Calculated properties

Within rev-vdW-DF2, MeCpH adsorbed on Ru(0001) (MeCpH: 1-methylcyclopentadiene) is found to have a shortest C–Ru bond length between adsorbate and surface of 2.17 angstrom, a shortest H–Ru bond length between adsorbate and surface of 1.96 angstrom, a length of the longest C-C bond within the adsorbed species of 1.52 angstrom and an internal C-H bond length of the adsorbate of 1.15 angstrom.